{"compound": "ScCo₂Sn", "space_group": "P4/mmm, No. 123", "method": "r2SCAN meta-GGA", "magnetic moment [Bohr magnetons per atom]": 0.00, "experiment": "ScCo2Sn (Fm-3m): saturation moment per atom 0.255 μB (at 4.2 or 5 K)"}
{"compound": "MgSiCO₅", "space_group": "Pmmn, No. 59", "method": "r²SCAN+rVV10", "volume per atom [A^3/atom]": 13.1}